Computed values

Within r2SCAN, bulk Ge (Fd-3m) containing Tl_Ge defects at a site fraction of 0.781% (3.4×10²⁰ cm⁻³) (neutral dopants in a periodic supercell, lattice constants fixed at the undoped r2SCAN values, -43m site symmetry) (remark: not checked against measurements) is found to have an interatomic distance from Tl averaged over its first nearest neighbors (1NN) of 2.581 Å, a Tl displacement from the substitutional site of 0.00 Å and an average bond length of the replaced host atom before doping of 2.458 Å.
bulk Si (Fd-3m) containing Tl_Si defects at a site fraction of 1.56% (7.7×10²⁰ cm⁻³) (neutral dopants in a periodic supercell, lattice constants fixed at the undoped r2SCAN values, -43m site symmetry) was studied in r2SCAN (remark: not checked against measurements), where its interatomic distance from Tl averaged over its first nearest neighbors (1NN) equals 2.532 Å, its Tl displacement from the substitutional site equals 0.00 Å and its average bond length of the replaced host atom before doping equals 2.357 Å.